DFT results

| compound | case | functional | result |
|---|---|---|---|
| first intermediate in the aqueous oxidation of the Si-Si bond of Si(AsH2)(SiH3)(OH)-SiH3 (a cluster model of silicon with arsenic) by H2O2 | 3 further explicit waters, etchant at 1 mol/L, multistep oxidation; at this point: adduct | B3LYP-D4/C-PCM | Si-Si distance (bond to the leaving group) 2.353 Å |
| first intermediate in the aqueous cleavage of the Si-Si bond of SiH2-SiH2 in the ring SiH2(SiH2)5 (a cluster model of amorphous silicon) by F⁻ | 3 further explicit waters, etchant at 1 mol/L, associative path; at this point: adduct | B3LYP-D4/C-PCM | Si-Si distance (bond to the leaving group) 2.348 Å; Si-F distance (new bond) 1.974 Å; angle between the new bond and the bond to the leaving group 89 degrees |
| first transition state of silicon wet etching by F⁻, modelled as aqueous cleavage of the Si-Si bond of the cluster Si(OH)3-SiH2F | 3 further explicit waters, etchant at 1 mol/L, associative path; at this point: Si-F forms | B3LYP-D4/C-PCM | Si-Si distance (bond to the leaving group) 2.335 Å; magnitude of the imaginary frequency 89 cm-1; Si-F distance (forming bond) 2.124 Å; angle between the forming bond and the bond to the leaving group 77 degrees |
| second transition state in the aqueous oxidation of the Si-Si bond of SiH2(OH)-SiH3 (a cluster model of silicon) by peracetic acid with HF | 3 further explicit waters, etchant at 1 mol/L, its parts already together, multistep oxidation; at this point: Si-O forms, Si-Si breaks, O-O breaks and 3 H transfers | B3LYP-D4/C-PCM | Si-Si distance (bond to the leaving group) 2.416 Å; magnitude of the imaginary frequency 398 cm-1 |
| fourth transition state in the aqueous cleavage of the Si-Si bond of Si(SiH3)F2-SiH3 (a cluster model of silicon) by HF2⁻ | 4 further explicit waters, etchant at 1 mol/L, associative path; at this point: 2 H transfers | B3LYP-D4/C-PCM | Si-Si distance (bond to the leaving group) 4.652 Å; magnitude of the imaginary frequency 650 cm-1 |
| aqueous SiF3-SiF3 | before any attack on the bond shown by the dash | B3LYP-D4/C-PCM | Si-Si distance (bond to the leaving group) 2.329 Å |
| second intermediate in the aqueous oxidation of the Si-Si bond of Si(SiH3)F2-SiH3 (a cluster model of silicon) by HO2⁻ | 1 further explicit water, etchant at 1 mol/L, multistep oxidation; at this point: with the bond whole | B3LYP-D4/C-PCM | Si-Si distance (bond to the leaving group) 2.372 Å |
| first intermediate in the aqueous cleavage of the Si-Si bond of Si(OH)3-Si(SiH3)2GeH3 (a cluster model of SiGe) by HF2⁻ | 3 further explicit waters, etchant at 1 mol/L, associative path; at this point: adduct | B3LYP-D4/C-PCM | Si-Si distance (bond to the leaving group) 2.359 Å; Si-F distance (new bond) 1.767 Å; angle between the new bond and the bond to the leaving group 88 degrees |
| second transition state in the aqueous oxidation of the Si-Si bond of Si(OH)3-Si(OH)3 (a cluster model of silicon) by HO2⁻ | 3 further explicit waters, etchant at 1 mol/L, multistep oxidation; at this point: Si-O forms, Si-Si breaks, O-O breaks and 2 H transfers | B3LYP-D4/C-PCM | Si-Si distance (bond to the leaving group) 2.441 Å; magnitude of the imaginary frequency 382 cm-1; Si-O distance (forming bond) 2.363 Å; angle between the forming bond and the bond to the leaving group 43 degrees |
| first transition state in the aqueous cleavage of the Si-Si bond of Si(OH)3-Si(OH)3 (a cluster model of silicon) by water | 3 further explicit waters, in pure water, associative path; at this point: Si-O forms and 2 H transfers | B3LYP-D4/C-PCM | Si-Si distance (bond to the leaving group) 2.349 Å; magnitude of the imaginary frequency 767 cm-1; Si-O distance (forming bond) 1.852 Å; angle between the forming bond and the bond to the leaving group 91 degrees |
| the second transition state in the aqueous cleavage of the Si-Si bond of Si(OH)3-SiH2F (a cluster model of silicon) by HF2⁻ | 3 further explicit waters, etchant at 1 mol/L, associative path; at this point: Si-Si breaks | B3LYP-D4/C-PCM | Si-Si distance (bond to the leaving group) 3.145 Å; magnitude of the imaginary frequency 125 cm-1 |
| first intermediate in the aqueous cleavage of the Si-Si bond of SiH2(OH)-SiH3 (a cluster model of silicon) by OH⁻ with N(CH3)4⁺ | 3 further explicit waters, etchant at 1 mol/L, its parts already together, associative path; at this point: adduct | B3LYP-D4/C-PCM | Si-Si distance (bond to the leaving group) 2.365 Å |
| first intermediate in the aqueous cleavage of the Si-Si bond of SiF-Si at a corner of a ten-atom cage cut from silicon and capped with H, as on a (111) face (a cluster model of silicon) by NH2O⁻ | 3 further explicit waters, etchant at 1 mol/L, associative path; at this point: adduct | B3LYP-D4/C-PCM | Si-Si distance (bond to the leaving group) 2.482 Å; Si-O distance (new bond) 1.741 Å; angle between the new bond and the bond to the leaving group 82 degrees |
| third transition state in the aqueous cleavage of the Si-Si bond of SiF3-SiH2CH3 (a cluster model of carbon-doped silicon) by F⁻ | 3 further explicit waters, etchant at 1 mol/L, associative path; at this point: Si-Si breaks and H transfer | B3LYP-D4/C-PCM | Si-Si distance (bond to the leaving group) 2.962 Å; magnitude of the imaginary frequency 1153 cm-1 |
| fourth transition state in the aqueous cleavage of the Si-Si bond of SiH2(SiH3)-SiH3 (a cluster model of silicon) by HF2⁻ | 6 further explicit waters, etchant at 1 mol/L, associative path; at this point: 2 H transfers | B3LYP-D4/C-PCM | Si-Si distance (bond to the leaving group) 4.324 Å; magnitude of the imaginary frequency 516 cm-1 |
| silyl-transfer reaction SiF4 + SiH2Cl2 → SiHCl2SiF3 + HF in the gas phase | - | ωB97X-D3(BJ) | Si-Si distance (new bond in the first product) 2.32 Å; Si-Si Mayer bond order (new bond in the first product) 0.90; Hirshfeld charge on the Si at the reaction site in the first product 0.49 e; H-F distance (new bond in the second product) 0.93 Å; H-F Mayer bond order (new bond in the second product) 0.97 |
| first transition state in the aqueous cleavage of the Si-Si bond of SiH2-Si on an edge of a ten-atom cage cut from silicon and capped with H, as on a (100) face (a cluster model of silicon) by HF | 3 further explicit waters, etchant at 1 mol/L, associative path; at this point: Si-F forms and 2 H transfers | B3LYP-D4/C-PCM | Si-Si distance (bond to the leaving group) 2.465 Å; magnitude of the imaginary frequency 447 cm-1; Si-F distance (forming bond) 1.924 Å; angle between the forming bond and the bond to the leaving group 173 degrees |
| first intermediate in the aqueous oxidation of the Si-Si bond of SiF3-SiH2F (a cluster model of silicon) by HO2⁻ | 3 further explicit waters, etchant at 1 mol/L, multistep oxidation; at this point: adduct | B3LYP-D4/C-PCM | Si-Si distance (bond to the leaving group) 2.334 Å; Si-O distance (new bond) 1.667 Å; angle between the new bond and the bond to the leaving group 122 degrees |
| the first intermediate in the aqueous cleavage of the Si-Si bond of SiF-Si at a corner of a ten-atom cage cut from silicon and capped with H, as on a (111) face (a cluster model of silicon) by water (helped by NH3) | 3 further explicit waters, etchant at 1 mol/L, associative path; at this point: adduct | B3LYP-D4/C-PCM | Si-Si distance (bond to the leaving group) 2.361 Å; Si-O distance (new bond) 1.704 Å; angle between the new bond and the bond to the leaving group 118 degrees |
| second transition state in the aqueous oxidation of the Si-Si bond of SiF3-SiH3 (a cluster model of silicon) by H2O2 with HF | 3 further explicit waters, etchant at 1 mol/L, its parts already together, multistep oxidation; at this point: 2 Si-O bonds form, Si-Si breaks, O-O breaks and H transfer | B3LYP-D4/C-PCM | Si-Si distance (bond to the leaving group) 2.444 Å; magnitude of the imaginary frequency 404 cm-1 |
| the gas-phase addition WOF4 + Si2H6 → W(SiH3O)(SiH3)F4 | - | ωB97X-D3(BJ) | Si-Si distance (broken bond, in the product) 3.84 Å; Si-Si Mayer bond order (broken bond, in the product) 0.00; W-Si distance (new bond in the product) 2.57 Å; W-Si Mayer bond order (new bond in the product) 0.97; Si-O distance (new bond in the product) 1.68 Å; Si-O Mayer bond order (new bond in the product) 0.91 |
| first transition state in the aqueous oxidation of the Si-Si bond of SiH(OH)-Si on an edge of a ten-atom cage cut from silicon and capped with H, as on a (100) face (a cluster model of silicon) by peracetic acid with HF | 3 further explicit waters, etchant at 1 mol/L, its parts already together, multistep oxidation; at this point: Si-O forms and H transfer | B3LYP-D4/C-PCM | Si-Si distance (bond to the leaving group) 2.364 Å; magnitude of the imaginary frequency 201 cm-1; Si-O distance (forming bond) 2.091 Å; angle between the forming bond and the bond to the leaving group 82 degrees |
| second transition state in the aqueous oxidation of the Si-Si bond of SiH(SiH3)F-SiH3 (a cluster model of silicon) by H2O2 with NH3 | 3 further explicit waters, etchant at 1 mol/L, its parts already together, multistep oxidation; at this point: Si-O forms, Si-Si breaks, O-O breaks and 2 H transfers | B3LYP-D4/C-PCM | Si-Si distance (bond to the leaving group) 2.481 Å; magnitude of the imaginary frequency 427 cm-1 |
| first transition state in the aqueous oxidation of the Si-Si bond of SiF-Si at a corner of a ten-atom cage cut from silicon and capped with H, as on a (111) face (a cluster model of silicon) by H2O2 with HCl | 3 further explicit waters, etchant at 1 mol/L, its parts already together, multistep oxidation; at this point: Si-O forms and H transfer | B3LYP-D4/C-PCM | Si-Si distance (bond to the leaving group) 2.369 Å; magnitude of the imaginary frequency 227 cm-1; Si-O distance (forming bond) 2.005 Å; angle between the forming bond and the bond to the leaving group 84 degrees |
| the first transition state in the aqueous cleavage of the Si-Si bond of Si(OH)2-Si on an edge of a ten-atom cage cut from silicon and capped with H, as on a (100) face (a cluster model of silicon) by HF2⁻ with NH4⁺ | 3 further explicit waters, etchant at 1 mol/L, its parts already together, associative path; at this point: Si-F forms | B3LYP-D4/C-PCM | Si-Si distance (bond to the leaving group) 2.349 Å; magnitude of the imaginary frequency 87 cm-1; Si-F distance (forming bond) 2.341 Å; angle between the forming bond and the bond to the leaving group 81 degrees |
| the second transition state in the aqueous cleavage of the Si-Si bond of SiF3-SiH3 (a cluster model of silicon) by HF with H3O⁺ | 3 further explicit waters, etchant at 1 mol/L, its parts already together, associative path; at this point: Si-Si breaks and H transfer | B3LYP-D4/C-PCM | Si-Si distance (bond to the leaving group) 3.206 Å; magnitude of the imaginary frequency 218 cm-1 |
| the third transition state in the aqueous cleavage of the Si-Si bond of SiF2-Si on an edge of a ten-atom cage cut from silicon and capped with H, as on a (100) face (a cluster model of silicon) by NH2O⁻ | 3 further explicit waters, etchant at 1 mol/L, associative path; at this point: H transfer | B3LYP-D4/C-PCM | Si-Si distance (bond to the leaving group) 2.460 Å; magnitude of the imaginary frequency 710 cm-1 |
| second intermediate in the aqueous cleavage of the Si-Si bond of SiF3-Si(SiH3)2GeH3 (a cluster model of SiGe) by HF | 3 further explicit waters, etchant at 1 mol/L, associative path; at this point: adduct | B3LYP-D4/C-PCM | Si-Si distance (bond to the leaving group) 2.395 Å; Si-O distance (new bond) 2.075 Å; angle between the new bond and the bond to the leaving group 86 degrees |
| the third transition state in the aqueous oxidation of the Si-Si bond of SiF3-SiF3 (a cluster model of silicon) by H2O2 | 3 further explicit waters, etchant at 1 mol/L, multistep oxidation; at this point: H transfer | B3LYP-D4/C-PCM | Si-Si distance (bond to the leaving group) 2.338 Å; magnitude of the imaginary frequency 402 cm-1 |
| second transition state in the aqueous oxidation of the Si-Si bond of SiH3-SiH3 (a cluster model of silicon) by H2O2 with HCl | 3 further explicit waters, etchant at 1 mol/L, its parts already together, multistep oxidation; at this point: Si-O forms, Si-Si breaks and O-O breaks | B3LYP-D4/C-PCM | Si-Si distance (bond to the leaving group) 2.397 Å; magnitude of the imaginary frequency 233 cm-1 |
| second intermediate in the aqueous cleavage of the Si-Si bond of Si(SiH3)(OH)2-SiH3 (a cluster model of silicon) by HF2⁻ | 1 further explicit water, etchant at 1 mol/L, associative path; at this point: with the bond broken and a new group on the center | B3LYP-D4/C-PCM | Si-Si distance (bond to the leaving group) 4.236 Å; Si-F distance (new bond) 1.624 Å; angle between the new bond and the bond to the leaving group 135 degrees |